Compound & Space group & Case & Theory & Remark & Result \\
\hline
Zr$_{4}$AuGe (101) & P4/mcc & film 4.2 angstroms in thickness & r2SCAN & - & N(E) within ~0.2 eV of E$_{F}$ 1.047 states/eV per atom \\
TaRh$_{2}$Al & - & film with its surfaces parallel to the (110) planes, thickness ≈ 10 Å, Ga substituted for the outermost Al & N12 & - & N(E) within ~0.2 eV of E$_{F}$ 0.701 states/eV per atom \\
LaPdSi (11$\bar{2}$0) & P6$_{3}$/mmc & film 4.2 angstroms in thickness & r2SCAN & - & N(E) within ~0.2 eV of E$_{F}$ 1.092 states/eV per atom \\
Rh$_{8}$Co (001) & I4/mmm & film 3.7 angstroms in thickness & PBEsol & not the ground state & N(E) within ~0.2 eV of E$_{F}$ 2.088 states/eV per atom; spin polarization near E$_{F}$ -13.54 %; largest local spin magnetic moment μ$_{spin}$ 1.840 μ_B \\
V$_{5}$W$_{4}$Ru (110) & P4/mmm & film 8.6 angstroms in thickness & HSE06 & - & N(E) within ~0.2 eV of E$_{F}$ 0.631 states/eV per atom \\
La$_{4}$GeP$_{2}$ (010) & Cmcm & film 13.7 angstroms in thickness & vdW-DF3-opt2 & - & N(E) within ~0.2 eV of E$_{F}$ 0.711 states/eV per atom \\
V$_{2}$Se$_{3}$ (010) & Cm & film 5.2 angstroms in thickness & PBEsol & - & N(E) within ~0.2 eV of E$_{F}$ 0.651 states/eV per atom; spin polarization near E$_{F}$ 26.13 %; largest local spin magnetic moment μ$_{spin}$ 1.546 μ_B \\
ZrPo & P6$_{3}$/mmc & - & r2SCAN & - & N(E) within ~0.2 eV of E$_{F}$ 0.339 states/eV per atom \\